Computed values

Task: estimate the HSE06 result for an Al substitutional on Hf complexed with a F substitutional on O in ferroelectric orthorhombic hafnium oxide (remark: the host may rearrange around Al_Hf–F_O(+2); the host may rearrange around Al_Hf(+1)).
Answer: binding energy (Fermi level at the host's own trapped hole's level, positive if bound) 0.11 eV